Co₃Ge [P6₃/mmc, hexagonal] by r²SCAN (remark: the magnetic order is undecided) => magnetic moment 1.09 Bohr magnetons per atom
Rb2W(O2)4 [R-3c] by r²SCANh => computed band gap 3.90 eV
ThTlF₅ [P2₁/c, monoclinic] by r²SCAN+rVV10 => heat of formation -3.79 eV per atom
Pr₂O₂Te [I4/mmm, tetragonal] by HSE06 => crystallographic density D_x 6.73 g/cc, E_hull (compound itself excluded from the hull) -171 meV per atom
Y₃Te₂ [Pnma, orthorhombic] by r²SCAN => bulk modulus B_0 66 GPa
CrDy₃O₆ [R-3, rhombohedral] by HSE06 (remark: 4f levels left out) => computed band gap 4.81 eV
Ca5Nb4O15 [P-3c1] by Boltzmann equation in r²SCAN => wave-like tunneling fraction of the lattice thermal conductivity at 300 K from the Boltzmann transport equation with r2SCAN 43.93 %, r2SCAN Boltzmann-equation mean phonon linewidth relative to frequency at 300 K 4.44 %
AuNaGe₃ [I4mm, tetragonal] by r²SCAN => magnetic moment 0.00 Bohr magnetons per atom
VBa₂N₃ [Cmce, orthorhombic] by r²SCAN => crystallographic density D_x 5.51 g/cc, E_hull (compound itself excluded from the hull) -181 meV per atom, E_coh per atom 5.14 eV per atom
Ca2AgSi3 [Fmmm] by r²SCAN => bulk modulus B_0 68 GPa
LuKO₂ [R-3m, rhombohedral] by HSE06 => computed band gap 5.38 eV
langasite-type NbGa₃Sr₃Si₂O₁₄ by HSE06 => lattice thermal conductivity along the a axis at 300 K from the Boltzmann transport equation with HSE06 1.39 W/m·K, HSE06 phonon thermal conductivity in the b direction at 300 K from Boltzmann transport theory 1.39 W/m·K, lattice thermal conductivity along the c axis at 300 K (BTE, HSE06) 2.02 W/m·K, phonon mean free path at which the normalized cumulative κ_L reaches 0.5 (BTE with HSE06, T = 300 K) 7.7 nm, mean lattice contribution to the thermal conductivity at 300 K with all elements monoisotopic (Boltzmann equation, HSE06) 1.61 W/m·K, fraction of the scattering of heat-carrying phonons arising from four-phonon (4ph) processes in an HSE06 Boltzmann transport calculation at 300 K 18.9 %